TiNbFe4Sn2 (P4/mmm) (double counting: fixed, bands: pbesol, kelvin: 600) was studied in PBEsol+DMFT at 600 K with a fixed double counting, where its magnetic-ion contribution to the states at the poorer edge of the DMFT gap (0 if there is no gap or a wide band sets it) equals 0.00 %.
Ti2V2C7S8 (P3, no. 143) (j: 0.2, double counting: fixed, bands: r2scan, kelvin: 600) was studied in r2SCAN+DMFT at 600 K with J = 0.2 eV and a fixed double counting, where its magnetic-ion contribution to the states at the poorer edge of the DMFT gap (0 if there is no gap or a wide band sets it) equals 0.00 %.